{"formula": "Li", "sg": "Im-3m", "case": "neutral Li interstitial, 54-atom cell, from the pure elements", "xc": "PET-OMat-S (machine-learned potential)", "E_form [eV]": 0.65}
{"formula": "Zr₃GeSi₂N₈", "sg": "Pm, #6", "xc": "MACE-MPA-0+D3(BJ) (machine-learned potential)", "formation energy from the elements [eV atom⁻¹]": -1.03}
{"formula": "Pb2HfSnO6", "sg": "P4mm", "xc": "MACE-MPA-0 (machine-learned potential)", "cell volume per atom [Å3/atom]": 14.4}
{"formula": "CaCdSn2O6", "sg": "R3", "xc": "MACE-MPA-0+D3(BJ) (machine-learned potential)", "Hill-averaged shear modulus GH [GPa]": 51.53, "isotropic Young's modulus in the Voigt–Reuss–Hill (VRH) scheme [GPa]": 137.1, "maximum zone-centre vibrational frequency of the computational cell [cm-1]": 603.9, "E_mix (ref. CaSnO₃ and CdSnO₃, both R3̄) [meV per atom]": -6.186, "Poisson's ratio from the Hill-averaged bulk and shear moduli": 0.330, "longitudinal wave velocity of the polycrystalline aggregate [km s⁻¹]": 5.816}
{"formula": "boron monophosphide", "sg": "P6₃/mmc, #194", "case": "free-standing 2D crystal, N = 5 layers", "xc": "rev-vdW-DF2", "average nearest-neighbor distance [Å]": 1.855, "thickness t measured between outermost atomic centres [Å]": 14.38, "avg. interlayer spacing [Å]": 3.596}
{"formula": "C15 HfV2", "sg": "Fd-3m", "case": "neutral Hf vacancy, 24-atom cell, V-rich", "xc": "DFT (r2SCAN)", "E_form [eV]": 3.13}
{"formula": "Pt3Bi2S2", "sg": "I213", "case": "Br substituting for S, 1 in 8", "xc": "DFT-PBE", "electronic DOS in a window of about ±0.4 eV centered on the Fermi energy [states/eV per atom]": 0.263}
{"formula": "NiPdSi", "sg": "P31m, #157", "case": "neutral antisite Si on the Ni sublattice, 27-atom cell, chemical potentials of the pure elements", "xc": "DFT (LDA)", "E_form [eV]": 2.51}